crystal	space group	theory	remark	result
TaCr$_{11}$Si$_{24}$ (tantalum chromium silicide)	F222, No. 22	r2SCANh	-	largest atomic moment 0.36 μB; magnetisation 0.03 T
Lu$_{12}$Ta$_3$MoO$_{28}$ (lutetium tantalum molybdenum oxide)	P1, No. 1	r2SCAN meta-GGA	the magnetic order is undecided	largest atomic moment 0.46 μB; magnetisation 0.02 T; lead of parallel spins over the best other order 0.0 meV per magnetic atom
intermetallic La$_5$Ir$_2$	C2/c, No. 15	r2SCAN meta-GGA	the magnetic order is undecided	largest atomic moment 0.04 μB; magnetisation 0.02 T; size of the spin polarisation at Fermi level 6 %; lead of parallel spins over the best other order 3 meV per magnetic atom
DyFe2SiC	Cmcm	r2SCAN meta-GGA	4f moments left out	largest atomic moment 1.83 μB; magnetisation 0.00 T; size of the spin polarisation at Fermi level 0.00 %; lead of parallel spins over the best other order -115 meV per magnetic atom
VMn$_8$Y$_7$Te$_8$O$_{48}$	P-1, No. 2	r2SCAN+U	the magnetic order is undecided	largest atomic moment 3.37 μB; magnetisation 0.03 T; lead of parallel spins over the best other order -2 meV per magnetic atom
NaCl-type RhH	-	r2SCAN meta-GGA	-	largest atomic moment 0.63 μB; magnetisation 0.52 T; size of the spin polarisation at Fermi level 43 %; lead of parallel spins over the best other order 35 meV per magnetic atom
cubic OsBaO$_3$	-	r2SCAN meta-GGA	-	largest atomic moment 0.85 μB; magnetisation 0.00 T; size of the spin polarisation at Fermi level 0.00 %; lead of parallel spins over the best other order -7 meV per magnetic atom
VTeS	C2/m, No. 12	r2SCAN+rVV10	the magnetic order is undecided	largest atomic moment 1.33 μB; magnetisation 0.00 T; size of the spin polarisation at Fermi level 0.00 %; lead of parallel spins over the best other order -1 meV per magnetic atom